Computed values

harmonic transition-state theory on rev-vdW-DF2 run on the reaction NH2NH* → NH2* + NH* on Pt(111) (remark: this method missed its lab check on barriers) finished: log10 of the forward rate constant in s⁻¹ (200 °C) = 5.2, log10 of the forward rate constant in s⁻¹ (300 °C) = 6.8, log10 of the forward rate constant in s⁻¹ (400 °C) = 8.0, log10 of the backward rate constant in s⁻¹ (300 °C, per site at unit coverages) = -0.6
HSE06 run on monoclinic HfO2 in P21/c, La on Hf's site next to Sc on Hf's site, charge -1, spin 1/2, about C1 symmetry, nucleus: Hf with 7 O at 2.05 to 2.22 Å, 3.05 Å from the atom with the most spin (remark: this charge is never the stable one; the isotropic part lacks core polarization) finished: isotropic ¹⁷⁷Hf hyperfine coupling a = -8.27 MHz, axial ¹⁷⁷Hf hyperfine coupling b (A∥ = a + 2b) = -0.39 MHz
HSE06 on r2SCAN geometries run on amorphous Ga2O3, Ga atom (bonded to 4 O; 2.38 Å from the defect) at an O vacancy with one H 2.4 Å away (charge -1; as H on metal; the missing O was bonded to 4 Ga; the metals nearest to the vacant site are Ga at 1.2 Å, Ga at 1.5 Å, Ga at 3.2 Å, Ga at 3.4 Å and Ga at 3.4 Å) (remark: such values missed their lab check; a learned potential made the glass; metals trap two of the electrons) finished: quadrupole coupling C_Q of ⁷¹Ga = 19.0 MHz
HSE06 run on HfZrO4 in Pc, H-W pair (H_i–W_Hf), μ_tot(q = +3) = 0 μB, μ_tot(q = +2) = 1 μB (remark: the pair isn't bound at some charges; the host also self-traps holes; such energies were too low in their lab check) finished: vertical emission energy if radiative (hole capture at charge +2) = 1.93 eV, vertical photoionization energy (hole release from charge +3) = 3.90 eV
RPBE//rev-vdW-DF2 run on MoBr4 adsorbed on Mo(110) precovered with 10.7 CO per nm², 1.12 nm² cell (remark: the same calculation in rev-vdW-DF2 missed its lab check on clean surfaces; it may split as it lands; a ligand has nearly left the adsorbed molecule) finished: adsorption energy (negative if bound) = 0.73 eV
r2SCAN+rVV10 run on single Co adatom on Ta(110) with 0.25 ML Mg substituted into the top layer (remark: functionals disagree on its spin; the added element's arrangement is assumed) finished: distance to the nearest Ta atom (at its lowest site) = 2.44 Å, height above the clean surface's outermost atom (at its lowest site) = 1.07 Å, Bader charge (at its lowest site) = -0.87 e, magnitude of its Hirshfeld spin moment (at its lowest site) = 1.45 μB
rev-vdW-DF2//r2SCAN+rVV10 run on O-covered Ag(100) at a coverage of 6.0 O atoms/nm², starting from the clean surface, periodic surface cell, 1.33 nm² in area (remark: r2SCAN+rVV10 missed its lab check on level shifts) finished: work function = 5.29 eV, change in work function from the unmodified surface = 0.76 eV
HSE06 ΔSCF on r2SCAN+rVV10 geometries run on α-Al2O3(0001) chlorinated to 5.1 terminal Cl and 5.1 bridging OH per nm², C atom (in C9H24HfN3; bonded to 2 H, N and C; one of 3 alike) of the adsorbed product of the step O-H* + Hf(NEtMe)4 → O-Hf(NEtMe)3* + HNEtMe, surface concentration Γ = 0.73 nm⁻² (remark: its lab check passed, but had no case like this; the product may have lower forms) finished: core-level C 1s binding energy (from the vacuum level of the adsorbate-free surface, calibrated to one measured line) = 292.33 eV
RPBE//rev-vdW-DF2 run on CH3C(CH2)CH3_ad on the Si-terminated (112) facet of tetragonal WSi2 in the presence of 14.5 preadsorbed silicon atoms per nm², slab area 1.24 × 10⁻¹⁴ cm² per cell (remark: the same calculation in rev-vdW-DF2 missed its lab check on clean surfaces; the surface itself rearranges; an adsorbed state may be short-lived; the search may have missed a lower arrangement of the layer) finished: adsorption energy (negative if bound) = -1.00 eV, change in adsorption energy from the clean surface (positive if weaker) = -0.70 eV
RPBE//rev-vdW-DF2 run on the reaction SiBr4* → SiBr3* + Br* on Si-terminated Mo5Si3(110) (remark: the reactant is unbound in this method, so this means little) finished: activation barrier from the adsorbed reactant = 0.49 eV
HSE06 run on N-vacancy defect near the interface of pseudomorphically strained Al0.5Ga0.5N on GaN(0001), GaN (000-1) N-face against Al0.5Ga0.5N, interface 2, 3.6 Å into GaN, site bonded to 4 Ga (remark: one site in one model; this method missed its lab check) finished: isotropic Ga-69 hyperfine coupling of the atom with the most spin (charge state 0) = 884.9 MHz
r2SCAN+rVV10 run on Nb2O5 in the amorphous state, reaction Nb-O + HBr → Nb-Br + H-O of one molecule with one Nb-O bond, mean value for 3 representative bonds (remark: this method missed its lab check on reaction energies; a learned potential made the glass; the search is unsure in glasses with a metal; many such bonds gave no path; at some sites the attacked bond doesn't fully break) finished: reaction energy (from the free gas and the empty glass, negative if favourable) = -0.06 eV